{"compound": "Al2CS", "space_group": "Pna2_1, orthorhombic", "system": "(100) surface plane", "method": "r²SCAN", "surface energy γ [J m⁻²]": 1.52}
{"compound": "MnMgTe2", "space_group": "P-3m1, trigonal", "method": "HSEsol", "largest local moment [μ_B]": 4.55, "volume magnetization μ_0M [T]": 0.00, "energy change from FM to the most stable non-FM ordering [meV per magnetic atom]": -10}
{"compound": "ZnAg2GeTe3S", "space_group": "Cm, monoclinic", "method": "HSE06+D3", "theoretical energy band gap [eV]": 0.60}
{"compound": "D022 InPd3", "system": "(100) surface plane", "method": "r²SCAN", "WF [eV]": 4.65}
{"compound": "Ba2LaTaO6", "space_group": "C2/m", "system": "neutral O vacancy, O-rich", "method": "r²SCAN", "E_f [eV]": 6.81}
{"compound": "V6IrSi", "space_group": "F4132", "system": "(211) surface", "method": "r²SCAN", "surface energy γ [J m⁻²]": 2.99}
{"compound": "Al2InP3", "space_group": "Cc, monoclinic", "system": "(101) surface plane", "method": "r²SCAN", "surface energy γ [J m⁻²]": 0.93}
{"compound": "MoW", "space_group": "Cmmm, orthorhombic", "system": "(131) surface plane", "method": "r²SCAN", "surface energy γ [J m⁻²]": 3.43}
{"compound": "Ga6RhFe5", "space_group": "Cmmm, orthorhombic", "method": "r²SCAN", "ΔH_f [eV atom⁻¹]": -0.16}
{"compound": "Ga2Ni4Ca", "space_group": "P4_2/mnm, tetragonal", "system": "(310) surface plane", "method": "r²SCAN", "remark": "on (310), next to Ca and Ni", "dissociation barrier of adsorbed N2 (r2SCAN) [eV]": 1.74, "kinetic barrier to dissociative adsorption of N2 gas with the r2SCAN meta-GGA [eV]": 0.47, "E_TS(N2 dissociation, r²SCAN) [eV]": 0.474}
{"compound": "HoPt2Si", "space_group": "Pnma", "method": "r²SCAN", "ρ_calc [g/cm^3]": 14.05, "energy above the lowest-energy combination of other phases [meV/atom]": -7, "density of states at the Fermi energy [per eV per atom]": 0.36}
{"compound": "Co2MnY2", "space_group": "Immm, orthorhombic", "system": "(013) surface plane, slab: large", "method": "RPBE", "energy of sulfur adsorption with the revised Perdew–Burke–Ernzerhof (RPBE) functional [eV]": -3.172}
{"compound": "iridarsenite (IrAs2)", "space_group": "P21/c", "method": "r²SCAN", "total magnetic moment per atom [μ_B/atom]": 0.00}
{"compound": "Sc3Ag4Al4", "space_group": "Immm", "system": "(001) surface", "method": "DFT-LDA", "surface energy γ [J m⁻²]": 1.63}
{"compound": "Ta5Si3N", "space_group": "P6_3/mcm, hexagonal", "system": "(11-22) surface plane", "method": "r²SCAN", "remark": "on (11−22), O next to Ta, H to N and Ta", "dissociation barrier of adsorbed H2O (r2SCAN) [eV]": 0.41, "E_TS(H2O dissociation, r²SCAN) [eV]": -0.573}
{"compound": "NbPd6Zn", "space_group": "P4/mmm", "system": "(001) surface", "method": "RPBE", "energy of hydrogen adsorption with the revised Perdew–Burke–Ernzerhof (RPBE) functional [eV]": -0.11}
{"compound": "GaDy2Si", "space_group": "P2_1/m, monoclinic", "method": "r²SCAN", "ρ_calc [g/cm^3]": 7.78, "energy above the lowest-energy combination of other phases [meV/atom]": -15, "density of states at the Fermi energy [per eV per atom]": 0.52}
{"compound": "W2Nb3Ta8", "space_group": "P-1, triclinic", "system": "(10-1) surface plane", "method": "r²SCAN", "WF [eV]": 3.80}
{"compound": "MgPbO3", "space_group": "R-3, rhombohedral", "method": "r²SCAN", "bulk modulus B_0 [GPa]": 138}
{"compound": "zinc-blende GaN", "space_group": "F-43m", "method": "DD-r2SCANH with spin-orbit coupling", "minimum direct energy gap less the fundamental gap with the dielectric-dependent hybrid DD-r²SCANH [eV]": 0.00}
{"compound": "TiK2S3", "space_group": "C2/c, monoclinic", "method": "r2SCAN+rVV10", "ρ_calc [g/cm^3]": 2.37, "cohesive energy (E_coh) [eV atom⁻¹]": 4.27}
{"compound": "GaNbZr", "space_group": "P6_3/mmc, hexagonal", "system": "(10-10) surface plane", "method": "r2SCAN+rVV10", "WF [eV]": 3.83}
{"compound": "Tc3Ni7", "space_group": "C2/m", "method": "r²SCAN", "ΔH_f [eV atom⁻¹]": 0.07}
{"compound": "telluropalladinite (Pd9Te4)", "method": "r²SCAN", "remark": "with most of the surface rearranged", "elongation of the equilibrium morphology": 1.02, "flatness of the equilibrium crystal shape": 1.085, "dominant facet family's share of the equilibrium crystal shape (ECS) area [%]": 23, "area-averaged γ of the equilibrium crystal shape (ECS) [J m⁻²]": 0.77, "E_f of a 5 nm nanoparticle [eV atom⁻¹]": -0.206, "sphericity Ψ of the equilibrium particle shape": 0.95}
{"compound": "AlSmSrO4", "space_group": "I4mm, tetragonal", "method": "r²SCAN", "ΔH_f [eV atom⁻¹]": -3.45}
{"compound": "Pd5Se2", "space_group": "C2/c, monoclinic", "system": "(111) surface plane", "method": "r²SCAN", "WF [eV]": 4.93}
{"compound": "CaMg14FeO16", "space_group": "Pmmm", "method": "r2SCAN+U+rVV10", "ρ_calc [g/cm^3]": 3.73, "energy above the lowest-energy combination of other phases [meV/atom]": 42}
{"compound": "CuLa2Ge6", "space_group": "Amm2, orthorhombic", "system": "(111) surface plane", "method": "r²SCAN", "surface energy γ [J m⁻²]": 0.81}
{"compound": "AlGeP", "space_group": "Imm2", "method": "r2SCAN+rVV10", "bulk modulus B_0 [GPa]": 84}
{"compound": "Pd", "space_group": "Fm-3m", "system": "no spin", "method": "r2SCAN+rVV10", "ρ_calc [g/cm^3]": 11.98, "cohesive energy (E_coh) [eV atom⁻¹]": 4.42, "density of states at the Fermi energy [per eV per atom]": 2.288, "experiment": "Pd (Fm-3m): cohesive energy 376.6 kJ/mol, or 3.903 eV per atom; Pd (fcc, Fm-3m): density 12.01 g/cm³ (298 K)"}
{"compound": "Al3LuC3", "space_group": "P6_3/mmc, hexagonal", "method": "r2SCAN+rVV10", "ρ_calc [g/cm^3]": 5.75, "energy above the lowest-energy combination of other phases [meV/atom]": -87, "cohesive energy (E_coh) [eV atom⁻¹]": 6.05}
{"compound": "AlHf2N MAX phase", "method": "r2SCANh", "theoretical energy band gap [eV]": 0.00}